Simulation summary

Calculations on NiCo2FeB4 in No. 6 (under 16 GPa) with r²SCAN yield a largest spin moment on one atom of 1.176 μB.